CdTe6Zn5 in P3m1, trigonal, on the lattice of MgZn5Te6
functional: EV93
average high-frequency dielectric constant: 7.790
zero-frequency electronic refractive index (directional average): 2.791

Se4Te3Y4 in C2/m, monoclinic
functional: r2SCAN
average high-frequency dielectric constant: 7.594
zero-frequency electronic refractive index (directional average): 2.756

Mg2Cd3ZnO6 in C2
functional: r2SCAN+D3(BJ)
average high-frequency dielectric constant: 3.473
zero-frequency electronic refractive index (directional average): 1.864

Mg5SSe2Te2 in Cm, monoclinic
functional: PBEsol
average high-frequency dielectric constant: 5.125
zero-frequency electronic refractive index (directional average): 2.264

CaO6SrTeZn in Cm, monoclinic
functional: r2SCAN+D3(BJ)-ATM
average high-frequency dielectric constant: 3.906
zero-frequency electronic refractive index (directional average): 1.976

LiNaO6TeTi in R3, rhombohedral
functional: r2SCAN+D3(BJ)-ATM
average high-frequency dielectric constant: 3.704
zero-frequency electronic refractive index (directional average): 1.924
birefringence (ne − no): -0.356

GeIn2O6Si in P31m, trigonal
functional: r2SCAN
average high-frequency dielectric constant: 3.615
zero-frequency electronic refractive index (directional average): 1.901
birefringence (ne − no): 0.046

Be2Zn3CdSe2S2Te2 in P1
functional: AK13
average high-frequency dielectric constant: 5.784
zero-frequency electronic refractive index (directional average): 2.405

ClO2SbSr in Cmcm, orthorhombic
functional: LDA
average high-frequency dielectric constant: 4.152
zero-frequency electronic refractive index (directional average): 2.038

CaAg2SiSTe3 in Cm
functional: PBEsol
remark: doubtful
average high-frequency dielectric constant: 9.000
zero-frequency electronic refractive index (directional average): 3.000

HfZrSiGeO8 in I-4m2
functional: r2SCAN
average high-frequency dielectric constant: 3.927
zero-frequency electronic refractive index (directional average): 1.982
birefringence (ne − no): 0.073

BeHgS2 in Cm, monoclinic, +0.75% biaxial strain in the (001) plane
functional: PBEsol
remark: doubtful
average high-frequency dielectric constant: 7.553
zero-frequency electronic refractive index (directional average): 2.748

O6SeTe in R-3, rhombohedral, +1.2% uniaxial strain along [0001]
functional: PBEsol
remark: doubtful
average high-frequency dielectric constant: 6.495
zero-frequency electronic refractive index (directional average): 2.548

O16Sc5Sr4Y3 in Pm, monoclinic
functional: r2SCAN+D3(BJ)-ATM
average high-frequency dielectric constant: 4.065
zero-frequency electronic refractive index (directional average): 2.016

BrCdF5KSb in P1, triclinic
functional: SG4
average high-frequency dielectric constant: 2.600
zero-frequency electronic refractive index (directional average): 1.613

Al5As3Sb2 in Cm, monoclinic
functional: r2SCAN
average high-frequency dielectric constant: 9.182
zero-frequency electronic refractive index (directional average): 3.030

Sr2As2O2Te2Se in C2/m
functional: r2SCAN
remark: doubtful
average high-frequency dielectric constant: 13.92
zero-frequency electronic refractive index (directional average): 3.731

Sr4CaCdO6 in C2/m
functional: PBEsol
average high-frequency dielectric constant: 4.211
zero-frequency electronic refractive index (directional average): 2.052

HInRbSb in P3m1, trigonal, on the lattice of RbGaSbH
functional: PBEsol
remark: doubtful
average high-frequency dielectric constant: 8.311
zero-frequency electronic refractive index (directional average): 2.883

H4La4S2SeTe in C2/m, monoclinic
functional: r2SCAN+D3(BJ)
average high-frequency dielectric constant: 7.321
zero-frequency electronic refractive index (directional average): 2.706

ZrSi3C4 in P-4m2
functional: r2SCAN
remark: doubtful
average high-frequency dielectric constant: 9.351
zero-frequency electronic refractive index (directional average): 3.058

O16Sc7Sr4Y in Pm, monoclinic, at 8 GPa
functional: r2SCAN+D3(BJ)-ATM
average high-frequency dielectric constant: 4.179
zero-frequency electronic refractive index (directional average): 2.044

F2O6ScSe2Y in Pm, monoclinic
functional: r2SCAN+D3(BJ)-ATM
average high-frequency dielectric constant: 3.046
zero-frequency electronic refractive index (directional average): 1.745

Cd2Na4S2SeTe in Cm, monoclinic
functional: r2SCAN
average high-frequency dielectric constant: 5.105
zero-frequency electronic refractive index (directional average): 2.260

PbSSeSn in Cm, monoclinic
functional: r2SCAN
remark: doubtful
average high-frequency dielectric constant: 12.10
zero-frequency electronic refractive index (directional average): 3.478

GaGe3Lu3O14Si in C2/m, monoclinic
functional: r2SCAN
average high-frequency dielectric constant: 4.066
zero-frequency electronic refractive index (directional average): 2.016

Cs2H4KRb in P4/mmm, tetragonal
functional: r2SCAN
average high-frequency dielectric constant: 2.745
zero-frequency electronic refractive index (directional average): 1.657
birefringence (ne − no): -0.010

Ag2CuPS4 in I-4, tetragonal
functional: PBEsol
remark: doubtful
average high-frequency dielectric constant: 9.053
zero-frequency electronic refractive index (directional average): 3.009

Mg4Se3Te in Pm-3m, cubic
functional: PBEsol
remark: doubtful
average high-frequency dielectric constant: 7.243
zero-frequency electronic refractive index (directional average): 2.691

GePt2SiTi2 in R3m, rhombohedral, -3% biaxial strain in the (0001) plane
functional: PBEsol
remark: doubtful
average high-frequency dielectric constant: 18.53
zero-frequency electronic refractive index (directional average): 4.304

Br3ClKPdTl in Pm, monoclinic
functional: PBEsol
remark: doubtful
average high-frequency dielectric constant: 3.763
zero-frequency electronic refractive index (directional average): 1.940

Cs3RbLi2P2 in Pm, +3% uniaxial strain along [100], other dimensions held
functional: r2SCAN+D3(BJ)-ATM
average high-frequency dielectric constant: 5.441
zero-frequency electronic refractive index (directional average): 2.333